| Crystal | Symmetry | System | Method | Remark | Result | experiment |
|---|---|---|---|---|---|---|
| MnGe4 | Im-3m | - | HSE06 | - | D(E) averaged from about 0.4 eV below to about 0.4 eV above E_F 0.364 states/eV per atom; spin polarization near E_F 22.21 %; highest Γ-point phonon frequency of the simulation cell 300.8 cm-1; largest atomic spin magnetic moment 3.682 μB | - |
| Pt3La2Ca | P4/mmm, tetragonal | - | mBEEF | - | D(E) averaged from about 0.4 eV below to about 0.4 eV above E_F 0.486 states/eV per atom | - |
| Ba3Lu2O7 | I4/mmm | - | PBEsol | - | D(E) averaged from about 0.4 eV below to about 0.4 eV above E_F 0.856 states/eV per atom; G_VRH 53.25 GPa; VRH Young's modulus 136.4 GPa; elastic constant C11 197.2 GPa; elastic constant C12 49.81 GPa; elastic constant C13 62.24 GPa | - |
| InAg8Au2Sb | C2/m, monoclinic | 2.5 GPa | HSE12 | doubtful | D(E) averaged from about 0.4 eV below to about 0.4 eV above E_F 0.196 states/eV per atom | - |
| BiIn6SbTe4 | C2/m, monoclinic | - | r2SCAN | - | D(E) averaged from about 0.4 eV below to about 0.4 eV above E_F 0.319 states/eV per atom; highest Γ-point phonon frequency of the simulation cell 123.7 cm-1 | - |
| Mg2Cu2AsP | Imma | - | PBEsol | - | D(E) averaged from about 0.4 eV below to about 0.4 eV above E_F 0.071 states/eV per atom; G_VRH 40.49 GPa; VRH Young's modulus 105.8 GPa; highest Γ-point phonon frequency of the simulation cell 312.0 cm-1; formation energy referenced to the P4/nmm phases of MgCuAs and MgCuP 5.367 meV per atom; Poisson's ratio from the Hill-averaged bulk and shear moduli 0.306 | - |
| Ir3TiSc2 | P2/m, monoclinic | - | r2SCAN | - | D(E) averaged from about 0.4 eV below to about 0.4 eV above E_F 0.515 states/eV per atom; highest Γ-point phonon frequency of the simulation cell 300.7 cm-1 | - |
| SrAg2AlGe | C2 | - | r2SCAN+rVV10 | - | D(E) averaged from about 0.4 eV below to about 0.4 eV above E_F 0.354 states/eV per atom | - |
| Sc4Zr2ZnGaC2 | I4/mmm | - | HSE03 | - | D(E) averaged from about 0.4 eV below to about 0.4 eV above E_F 0.294 states/eV per atom; G_VRH 98.43 GPa; VRH Young's modulus 231.0 GPa; highest Γ-point phonon frequency of the simulation cell 577.6 cm-1; Poisson's ratio from the Hill-averaged bulk and shear moduli 0.173; polycrystalline longitudinal sound velocity 7.186 km s⁻¹ | - |
| MgRh3CaSr | R3m, rhombohedral | - | BEEF-vdW | doubtful: the average over energy may be far from the value at the Fermi level itself, and can even change the other way | D(E) averaged from about 0.4 eV below to about 0.4 eV above E_F 0.952 states/eV per atom | - |
| Fe8B3C | P422, tetragonal | - | HISS | - | D(E) averaged from about 0.4 eV below to about 0.4 eV above E_F 0.209 states/eV per atom; spin polarization near E_F -16.99 %; largest atomic spin magnetic moment 3.071 μB | - |
| Al2CdW | I4/mmm, tetragonal | - | PBEsol | doubtful: it relaxed to a cell whose proportions differ from the given one's by over 8% | D(E) averaged from about 0.4 eV below to about 0.4 eV above E_F 0.202 states/eV per atom; highest Γ-point phonon frequency of the simulation cell 347.7 cm-1 | - |
| Ni4Sr3BaSi4 | I4mm, tetragonal | (100) in-plane biaxial strain of +2.25% | LDA | - | D(E) averaged from about 0.4 eV below to about 0.4 eV above E_F 0.705 states/eV per atom | - |
| VW5N6 | P-6m2, hexagonal | - | rev-vdW-DF2 | - | D(E) averaged from about 0.4 eV below to about 0.4 eV above E_F 0.491 states/eV per atom | - |
| Zr2Pt2S2Te3Se3 | Cm | - | HSE06+D3(BJ) | - | D(E) averaged from about 0.4 eV below to about 0.4 eV above E_F 0.133 states/eV per atom | - |
| Ba2La2InGa3Al4 | I4mm | - | HSE06 | - | D(E) averaged from about 0.4 eV below to about 0.4 eV above E_F 0.578 states/eV per atom | - |
| FeMn2Ti3 | P4/mmm, tetragonal | - | PBEsol+SOC | - | D(E) averaged from about 0.4 eV below to about 0.4 eV above E_F 0.915 states/eV per atom; largest atomic spin magnetic moment 0.698 μB; maximum magnitude of the site-projected orbital moment 0.012 μB | - |
| Mn2ZrB4 | Imm2, orthorhombic | - | r2SCAN | - | D(E) averaged from about 0.4 eV below to about 0.4 eV above E_F 0.335 states/eV per atom; spin polarization near E_F 13.92 %; highest Γ-point phonon frequency of the simulation cell 960.1 cm-1; largest atomic spin magnetic moment 2.721 μB; formation energy referenced to the Immm phases of Zr3B4 and Mn3B4 140.0 meV per atom | - |
| PtMn3 | R-3m, rhombohedral | - | r2SCAN | - | D(E) averaged from about 0.4 eV below to about 0.4 eV above E_F 0.842 states/eV per atom; spin polarization near E_F -9.51 %; largest atomic spin magnetic moment 3.463 μB | PtMn3 (phase not stated): ordered moment = 3 μB (for Mn, triangular structure, neutron diffraction) |
| Ti3NbPd8 | Immm | - | r2SCAN | - | D(E) averaged from about 0.4 eV below to about 0.4 eV above E_F 0.518 states/eV per atom; highest Γ-point phonon frequency of the simulation cell 243.9 cm-1 | - |
| Pt6Co2FeHf3 | C2/m, monoclinic | - | PBEsol | doubtful: it relaxed to a cell whose proportions differ from the given one's by over 8% | D(E) averaged from about 0.4 eV below to about 0.4 eV above E_F 0.606 states/eV per atom; spin polarization near E_F -67.63 %; G_VRH 122.2 GPa; VRH Young's modulus 312.6 GPa; highest Γ-point phonon frequency of the simulation cell 219.7 cm-1; largest atomic spin magnetic moment 2.191 μB | - |
| Zn2LaBaSi2 | C2/m, monoclinic | - | r2SCAN+SOC | - | D(E) averaged from about 0.4 eV below to about 0.4 eV above E_F 0.468 states/eV per atom | - |
| Ta3Se | Pm-3n, cubic | - | LDA | - | D(E) averaged from about 0.4 eV below to about 0.4 eV above E_F 0.511 states/eV per atom | - |
| Pb3Sn2HgTe6 | C2/m | - | MS2 | - | D(E) averaged from about 0.4 eV below to about 0.4 eV above E_F 0.277 states/eV per atom | - |